At the optB86b-vdW level, a bilayer of α-In2Se3-type Ga2Se3 (fourfold side up) on α-In2Se3-type Ga2Se3 (fourfold side down) in AbBcA CaBbC stacking (sites lettered from the bottom, anions in capitals) (remark: not checked against measurements) shows an interlayer shear mode frequency in the rigid-layer approximation of 11.5 cm-1 and a layer-breathing mode (LBM) frequency for rigid layers of 23.2 cm-1. According to rev-vdW-DF2, an antiparallel bilayer of GaS in AbbA BaaB stacking (sites labeled bottom to top, uppercase for anions and lowercase for cations) (remark: not checked against measurements) has an interlayer shear mode frequency in the rigid-layer approximation of 15.4 cm-1 and a layer-breathing mode (LBM) frequency for rigid layers of 31.1 cm-1.